Computed values

An ordered monolayer of the phosphonic acid C6H7O3P (R-PO(OH)2 → RPO3H* + ½ H2, R = phenyl) on clean Cu(111) (3.64 molecules/nm², 1 per cell) was studied in optB88-vdW on rev-vdW-DF2 geometries (remark: this kind of calculation missed its lab check; such changes were mostly too negative; noisy by about 0.05 eV), where its change in work function on coating equals -1.25 eV.
Within ωB97M-V//ωB97X-D3(BJ), the gas-phase bond fission of TeHI yielding TeH + I (remark: not checked against measurements) is found to have a bond dissociation energy at 0 K of 1.45 eV.
The reaction O-H* + RuCpEt(CO)2 → O-RuEt(CO)2* + CpH (RuCpEt(CO)2 = dicarbonyl(cyclopentadienyl)(ethyl)ruthenium) on a-Ta2O5 with an OH site density of 4.7 sites/nm² (at a gas pressure of 10 Pa, in a 1.27 nm² simulation cell) was studied in transition-state theory on optB88-vdW//r2SCAN+rVV10 (remark: r2SCAN+rVV10 missed its lab check on sticking probabilities; one patch of a glass that a learned potential made; the slab has a lower form; with estimated vibrations), where its log10 of the net rate per site in s⁻¹, ignoring competing reactions (150 °C) equals -5.6, its log10 of the net rate per site in s⁻¹, ignoring competing reactions (250 °C) equals -4.0, its log10 of the net rate per site in s⁻¹, ignoring competing reactions (350 °C) equals -3.1 and its log10 of the net rate per site in s⁻¹, ignoring competing reactions (450 °C) equals -2.6.
Within DFT-r2SCAN, a Ni self-interstitial (Ni_i) in cubic nickel disilicide (#225) (remark: not checked against measurements; an unusually small prefactor, for which the harmonic approximation is untested) is found to have a Vineyard attempt frequency of 0.051 THz.
Within RPBE, substitutional P on Ni sites at the NiAl(110)/TaN(0001) interface (WC-type TaN, Ta-terminated) (interfacial solute density of one atom per 1.51 nm², 13:20 surface cells in coincidence at 16.1°, TaN side strained by 1.5% and -0.6%) (remark: not checked against measurements; an idealized interface, with no sites tried inside the TaN) is found to have a segregation energy from a substitutional site in bulk NiAl (negative if bound) (most stable site) of -1.87 eV.
Within harmonic transition-state theory on optB88-vdW//rev-vdW-DF2, the reaction Al(CH3)3Cl* + TiCpCl2* → Ti(CH3)CpCl2* + Al(CH3)2Cl* on Al-terminated γ-TiAl(110) (remark: the same calculation in rev-vdW-DF2 missed its lab check on barriers; only an estimate, as no saddle converged) is found to have a log10 of the backward rate constant in s⁻¹ (300 °C, per site at unit coverages) of 4.2.
the decomposition of surface-bound CH2CH(CH2)O to surface-bound CH2CH(CH)O and hydrogen adatom on Mo(321) was studied in harmonic transition-state theory on rev-vdW-DF2 (remark: this method missed its lab check on barriers), where its log10 of the forward rate constant in s⁻¹ (200 °C) equals 5.3, its log10 of the forward rate constant in s⁻¹ (300 °C) equals 6.6, its log10 of the forward rate constant in s⁻¹ (400 °C) equals 7.5 and its log10 of the backward rate constant in s⁻¹ (300 °C, per site at unit coverages) equals 3.9.
Within r2SCAN+rVV10, pyridine adsorbed on TiN(111), with a full layer of O in the places of the next N, and H on one O in three (coverage 1.08 per nm², intact) (remark: an idealized termination) is found to have a deformation energy of the surface of 0.12 eV, a deformation energy of the adsorbate of 0.01 eV, an interaction energy of the deformed adsorbate and surface of -0.95 eV and a nonlocal dispersion term of the adsorption energy of -0.34 eV.
Within r2SCAN+rVV10, the reaction In* + 3 F* + 3 Sn(acac)2(g) → In vacancy + In(acac)3(g) + 3 SnF(acac)(g) at a top In atom (originally bonded to 3 O and 3 F) on F-terminated bixbyite In2O3(111) (3.4 F nm⁻²) (periodic surface cell, 1.78 nm² in area) (remark: this method missed its lab check on which materials etch) is found to have an overall reaction energy per atom removed of 4.28 eV.
The 12 O atoms (those within 4 Å of the defect) at an O vacancy holding one H (charge +1; as H on metal; the missing O was bonded to 3 Ga; nearest metals Ga at 1.7 Å, Ga at 2.0 Å, Ga at 2.2 Å, Ga at 3.5 Å and Ga at 3.5 Å) in amorphous phase of In-Ga-Zn-O with 1:3:2 cation stoichiometry was studied in DFT-r2SCAN (remark: not checked against measurements; a learned potential made the glass; without the cell's charged background, about 0.2 eV higher per unit of positive charge), where its mean initial-state O 1s binding-energy shift (relative to the same atoms without the defect) equals 0.27 eV.
Within HSE06 on r2SCAN geometries, an In atom (bonded to 5 O; 3.73 Å from the defect) at interstitial H (charge -1; as H on metal; nearest metals In at 1.8 Å, Zn at 2.0 Å, In at 2.2 Å, In at 2.7 Å and Zn at 2.8 Å) in InGaZnO4 (amorphous) (remark: such values missed their lab check, which had only other elements; a learned potential made the glass; usually not the lowest form at this charge) is found to have a quadrupole coupling C_Q of ¹¹⁵In of -145 MHz.
Within r2SCAN ΔSCF on HSE06 geometries, a Si atom (bonded to 1 H at 1.51 Å, 1 O at 1.64 Å and 2 Si at 2.34 Å; bonded to the added H; 1.3 Å into the Si from the interface) at a regular Si-Si bond with added 2 H (charge 0; 1.3 Å into the Si from the interface) in a stack of nitrided Si(001)/SiO2 stack (remark: atoms' shifts narrowly missed their lab check; one small model of the interface; the frozen core made Si's shifts 12% too large in test molecules) is found to have a core-level Si 2p binding-energy shift (relative to the same atom without the defect) of 0.15 eV.